DFT results

When a neutral O vacancy (V_O) (site 2 of 2) in ordered ScGa0.5Al0.5O3 in R3 (40-atom cell, from the pure elements) is calculated with MACE-MPA-0 (machine-learned potential), the energy of formation is 5.68 eV.
When a (100) slab of beta-tin-type InSb (9.0 Å film) is calculated with PBE, the specific surface energy is 0.32 J/m2.
We ran PBEsol on a neutral Ba vacancy (V_Ba) in cubic double perovskite Ba2CaOsO6 (30-atom cell) (remark: doubtful) and found that its near-Fermi-level density of states (DOS, window half-width ≈ 0.4 eV) is 0.461 states/eV per atom.
In the lab, the (001) surface of Fe (Im-3m) shows a work function of 4.68 eV (bcc, single crystal, (001) face). When the (001) surface of bcc Fe in Im-3m (5.7 Å film) is calculated with PBEsol, the electron work function is 4.05 eV.
When a (100) slab of PdNi in C2/m (8.7 Å film) is calculated with PBE, the near-Fermi-level density of states (DOS, window half-width ≈ 0.2 eV) is 1.668 states/eV per atom, the spin polarization around the Fermi energy is -80.10 % and the highest spin moment of any atom is 0.924 μB.
We ran PBE on a (11-20) slab of CuPt-ordered In0.5Al0.5P in R3m (8.1 Å film) and found that its ionization energy is 5.54 eV.
We ran PBE+D3(BJ) on a neutral Hf interstitial in Hf4ZrTi3S16 in P-3m1 (24-atom cell) and found that its largest displacement magnitude among host-lattice atoms is 2.635 Å.
When a (010) slab of Ge2N2O in Cc (8.1 Å film) is calculated with PBEsol, the ionization energy is 6.58 eV.
We ran LDA on Cs2SnPbCl3Br3 in Pm and found that its hole effective mass mh* harmonically averaged over directions is 0.193 m_e.
We ran r2SCAN on a (11-20) slab of MgS2 in R-3m (4.0 Å film) and found that its mean nearest-neighbour (NN) spacing is 2.203 Å, its slab thickness d between the centres of the outermost atoms is 2.336 Å and its shortest nearest-neighbor distance is 2.103 Å.
We ran PW91 on L10 CuPd (remark: doubtful: it includes the strain energy of another functional's geometry) and found that its enthalpy of mixing ΔH_mix with respect to pure Fm-3m palladium and Fm-3m copper is -95.83 meV atom⁻¹.
We ran PBEsol on a neutral Zr antisite on the Hf site (Zr_Hf) in HfZr3CN3 in R3m (32-atom cell, from the pure elements) and found that its energy of formation is 0.06 eV.
We ran rVV10 on a nanosheet of MgSiTe3 in R3m (3 layers) and found that its energy of cleavage is 0.39 J/m2.
When ordered Hf0.25Zr0.25Ti0.5O2 in P2 is calculated with PBE, the static dielectric constant κ is 27.6.
We ran PW91 on Li2AgPd in Fm-3m and found that its theoretical VBM–CBM gap is 0.00 eV.
We ran PBE on a (100) slab of RuNiAl3 in I4mm (10.7 Å film) and found that its near-Fermi-level density of states (DOS, window half-width ≈ 0.2 eV) is 0.465 states/eV per atom.
When a sheet of BAs in P63/mmc (1 layer) is calculated with rev-vdW-DF2, the electron band mass is 0.16 m_e.
We ran LDA+SOC on a (001) slab of beta-SnTe (6.3 Å film) (remark: doubtful: it includes the strain energy of another functional's geometry) and found that its specific surface energy is 0.26 J/m2.
When a Ga-on-Al substitution (Ga_Al) (site 1 of 4) in InAl2N3 in P3m1 (1 in 12) is calculated with HSE06@PBE, the theoretical largest energy gap near the Fermi level is 1.639 eV and the theoretical E_gap (HOMO-LUMO) is 1.639 eV.
When SrCaHfRuO6 in I-4 is calculated with MACE-MPA-0 (machine-learned potential), the cell volume per atom is 12.9 Å³/atom.
We ran r2SCAN on a (110) slab of SrPd2BiP in I4mm (8.9 Å film) (remark: doubtful: the cells may differ in a second way, such as a distortion that only some of them made, so their differences needn't come from the stated change) and found that its specific surface energy is 0.62 J/m2.
We ran PBEsol on TiMoSi4 in F222 and found that its near-Fermi-level density of states (DOS, window half-width ≈ 0.4 eV) is 0.373 states/eV per atom.
When ordered InTe0.5Se0.25S0.25 in Pm is calculated with RPBE (remark: doubtful: it includes the strain energy of another functional's geometry), the enthalpy of formation is -0.40 eV per atom.
We ran PBE+D3(BJ) on a sheet of SnZnSe2 in R3m (1 layer) and found that its hole effective mass mh* harmonically averaged over directions is 0.233 m_e.
We ran PBEsol on a (11-20) slab of MgBi in P-6m2 (9.1 Å film) and found that its near-Fermi-level density of states (DOS, window half-width ≈ 0.2 eV) is 0.344 states/eV per atom.
When Ca3MgSe4 in Pm-3m is calculated with r2SCAN, the electron band mass is 0.21 m_e.
When HfGeSn2O8 in Immm is calculated with PW91, the hole effective mass mh* harmonically averaged over directions is 1.708 m_e and the maximum phonon frequency at Γ (simulation cell) is 776.0 cm-1.
When a (100) slab of ordered W0.5Mo0.5 in Cmmm (7.9 Å film) is calculated with vdW-DF-cx, the electron work function is 3.53 eV.
We ran PBE0@PBE on a (100) slab of ordered Mg0.5Zn0.5F2 in Cmmm (10.1 Å film) and found that its theoretical smallest direct gap is 7.391 eV.
When a nanosheet of Sb2Se2Te in R3m (1 layer) is calculated with PBE+D3(BJ), the electron band mass is 0.11 m_e.
We ran AM05 on Zn substituting for B in Mg3BN3 in P63/mmc (1 in 8) and found that its cell spin magnetic moment is 0.998 μB and its highest spin moment of any atom is 0.097 μB.
We ran r2SCAN on VNbO5 in C2/m and found that its cell volume per atom is 12.9 Å³/atom.